* tetragonal Ti2Ir2PdCuAl2 (space group #115): DFT (r2SCAN) ρλ figure of merit along the worst transport axis 14.2 ×10⁻¹⁶ Ω m²
* rhombohedral Ti2Cr3Co (space group #166): DFT (r2SCAN) ρλ figure of merit along the worst transport axis 13.6 ×10⁻¹⁶ Ω m², current spin polarization 23 %
* tetragonal Ti2FeNiIr2Al2 (space group #115): DFT (r2SCAN) ρλ figure of merit along the worst transport axis 23.1 ×10⁻¹⁶ Ω m²
* orthorhombic Y7Pd2Te2 (space group #44): DFT (r2SCAN) ρλ figure of merit along the worst transport axis 97.2 ×10⁻¹⁶ Ω m², current spin polarization 20 %
* rhombohedral Sr2Pd6AlAs (space group #166): DFT (r2SCAN) ρλ figure of merit along the worst transport axis 381 ×10⁻¹⁶ Ω m²
* tetragonal TiPd4In3 (space group #123): DFT (r2SCAN) ρλ figure of merit along the worst transport axis 15.3 ×10⁻¹⁶ Ω m²
* tetragonal CaZrPt2 (space group #123): DFT (r2SCAN) ρλ figure of merit along the worst transport axis 12.9 ×10⁻¹⁶ Ω m²
* tetragonal ScCuAu4 (space group #123): DFT (r2SCAN) ρλ figure of merit along the worst transport axis 13.0 ×10⁻¹⁶ Ω m²
* tetragonal NiCu2Al4 (space group #139): DFT (r2SCAN) ρλ figure of merit along the worst transport axis 12.4 ×10⁻¹⁶ Ω m²
* tetragonal Ca2Pd3Bi4 (space group #139): r2SCAN+rVV10 ρλ figure of merit along the worst transport axis 108 ×10⁻¹⁶ Ω m²
* orthorhombic Y3Pd2Ag2 (space group #65): DFT (r2SCAN) ρλ figure of merit along the worst transport axis 19.1 ×10⁻¹⁶ Ω m²
* TiCuGa (space group Immm): DFT (r2SCAN) ρλ figure of merit along the worst transport axis 32.8 ×10⁻¹⁶ Ω m²
* trigonal Ba3YPt2O9 (space group #164): DFT (r2SCAN) ρλ figure of merit along the worst transport axis 51.9 ×10⁻¹⁶ Ω m², current spin polarization -99 %
* tetragonal SrCa2YPd (space group #123): DFT (r2SCAN) ρλ figure of merit along the worst transport axis 38.4 ×10⁻¹⁶ Ω m²
* hexagonal ThPdAl (space group #189): DFT (r2SCAN) ρλ figure of merit along the worst transport axis 36.6 ×10⁻¹⁶ Ω m²
* monoclinic YPt2Sn (space group #11): DFT (r2SCAN) ρλ figure of merit along the worst transport axis 30.4 ×10⁻¹⁶ Ω m²
* tetragonal VNi2Ru (space group #123): DFT (r2SCAN) ρλ figure of merit along the worst transport axis 18.6 ×10⁻¹⁶ Ω m², current spin polarization -24 %
* tetragonal BaY2In3 (space group #123): DFT (r2SCAN) ρλ figure of merit along the worst transport axis 56.6 ×10⁻¹⁶ Ω m²
* tetragonal LaTeS (space group #129): r2SCAN+rVV10 ρλ figure of merit along the worst transport axis 158 ×10⁻¹⁶ Ω m²
* La4PtAg3 (space group Pmm2): DFT (r2SCAN) ρλ figure of merit along the worst transport axis 20.9 ×10⁻¹⁶ Ω m²
* NiRh (space group C2): DFT (r2SCAN) ρλ figure of merit along the worst transport axis 11.4 ×10⁻¹⁶ Ω m², current spin polarization -13 %
* hexagonal Ta2GaB (space group #194): DFT (r2SCAN) ρλ figure of merit along the worst transport axis 23.8 ×10⁻¹⁶ Ω m²
* orthorhombic Sr6Bi3O (space group #36): r2SCAN+rVV10 ρλ figure of merit along the worst transport axis 160 ×10⁻¹⁶ Ω m²
* orthorhombic Ti6Fe5Ir (space group #65): DFT (r2SCAN) ρλ figure of merit along the worst transport axis 15.6 ×10⁻¹⁶ Ω m², current spin polarization 55 %